Calculated properties

AlN(10-10) surface terminated by one NH2 per top-layer Al and one H per top-layer N, reaction N-H* + SiMe3(NMe2) → N-SiMe3* + HNMe2 (first ligand exchange), 0.93 nm² slab cell; r2SCAN+rVV10; transition-state interatomic distance of the H–N bond made in the reaction: 1.17 angstrom; transition-state interatomic distance of the Si–N bond made in the reaction: 2.23 angstrom; TS bond length of the N–H bond that is cleaved: 1.44 angstrom; TS bond length of the Si–N bond that is cleaved: 1.94 angstrom; lower bound on the imaginary frequency of the transition state: 739 cm^-1
methylated amorphous SiO2 (a model of SiOCH), with 2.8 Si-CH3 and 1.4 OH per nm², reaction O-H* + BuCN → O-(BuCN·H)* (BuCN = pentanenitrile), 1.45 nm² cell; r2SCAN+rVV10 (remark: one patch of a glass that a learned potential made; the slab may have a lower form); dTS(H–N) of the bond formed in the reaction: 1.08 angstrom; dTS(C–O) of the bond formed in the reaction: 2.19 angstrom; dTS(O–H) of the bond cleaved in the reaction: 1.67 angstrom; lower bound on the imaginary frequency of the transition state: 698 cm^-1; ZPE(TS) − ZPE(separated reactants): -0.04 eV
bare TiN(100) surface, reaction MeSH → SMe* + H* (by S-H scission, with the H going to the surface's N; MeSH = methanethiol), lateral cell area: 1.16 nm²; r2SCAN+rVV10; dTS(H–N) of the bond formed in the reaction: 1.44 angstrom; dTS(S–H) of the bond cleaved in the reaction: 1.54 angstrom; lower bound on the imaginary frequency of the transition state: 754 cm^-1
amorphous Si3N4, surface groups: 4.3 NH2/nm² + 4.3 NH/nm², reaction N-H* + Ta(NtBu)(NMe2)3 → N-Ta(NHtBu)(NMe2)3* (Ta(NtBu)(NMe2)3 = (tert-butylimido)tris(dimethylamido)tantalum), lateral cell area: 1.16 nm²; r2SCAN+rVV10 (remark: one patch of a glass that a learned potential made; the slab has a lower form); dTS(H–N) of the bond formed in the reaction: 1.29 angstrom; dTS(Ta–N) of the bond formed in the reaction: 2.48 angstrom; dTS(N–H) of the bond cleaved in the reaction: 1.34 angstrom; lower bound on the imaginary frequency of the transition state: 1360 cm^-1
hydroxylated monoclinic ZrO2(001), with 7.5 bridging OH per nm², reaction O-H* + HfCp(NMe2)3 → O-Hf(C5H5)(NMe2)2* + HNMe2 (first ligand exchange), periodic cell with a 1.07 nm² cross section; r2SCAN+rVV10 (remark: crowded by its periodic images); TS bond length of the new H-N bond: 1.47 angstrom; TS bond length of the new Hf-O bond: 2.36 angstrom; TS bond length of the scissile O-H bond: 1.11 angstrom; TS bond length of the scissile Hf-N bond: 2.19 angstrom; lower bound on the imaginary frequency of the transition state: 245 cm^-1
hydroxylated monoclinic HfO2(-111), with 2.3 terminal OH and 2.3 bridging OH per nm², reaction O-H* + (O)2Hf(NEtMe)2* → (O)3Hf(NEtMe)* + HNEtMe (later ligand exchange; following O-H* + Hf(NEtMe)4 → O-Hf(NEtMe)3* + HNEtMe and then O-H* + O-Hf(NEtMe)3* → (O)2Hf(NEtMe)2* + HNEtMe; the grafted Hf is bonded to three O of the surface), 1.31 nm² cell; r2SCAN+rVV10; transition-state interatomic distance of the H–N bond made in the reaction: 1.31 angstrom; TS bond length of the O–H bond that is cleaved: 1.23 angstrom; TS bond length of the Hf–N bond that is cleaved: 2.20 angstrom; lower bound on the imaginary frequency of the transition state: 1202 cm^-1
hexagonal La2O3(0001) hydroxylated to 10.0 OH/nm², reaction O-Hf(NMe2)3* + H2O → O-Hf(NMe2)2(OH)* + HNMe2 (co-reactant's ligand exchange; following O-H* + Hf(NMe2)4 → O-Hf(NMe2)3* + HNMe2; the grafted Hf is bonded to one O and two OH of the surface), 1.20 nm² slab cell; r2SCAN+rVV10 (remark: the saddle covers only a later part of the step); transition-state interatomic distance of the H–N bond made in the reaction: 1.02 angstrom; transition-state interatomic distance of the Hf–O bond made in the reaction: 2.72 angstrom; TS bond length of the O–H bond that is cleaved: 2.06 angstrom; TS bond length of the Hf–N bond that is cleaved: 2.59 angstrom; lower bound on the imaginary frequency of the transition state: 40 cm^-1
a-InGaZnO4 with 6.9 OH/nm², reaction O-Zr(NMe2)3* + H2O → O-Zr(NMe2)2(OH)* + HNMe2 (co-reactant's ligand exchange; following O-H* + Zr(NMe2)4 → O-Zr(NMe2)3* + HNMe2; the grafted Zr is bonded to one O and one OH of the surface), 1.16 nm² slab cell; r2SCAN+rVV10 (remark: one patch of a glass that a learned potential made); transition-state interatomic distance of the H–N bond made in the reaction: 1.39 angstrom; transition-state interatomic distance of the Zr–O bond made in the reaction: 2.36 angstrom; TS bond length of the O–H bond that is cleaved: 1.14 angstrom; TS bond length of the Zr–N bond that is cleaved: 2.24 angstrom; lower bound on the imaginary frequency of the transition state: 650 cm^-1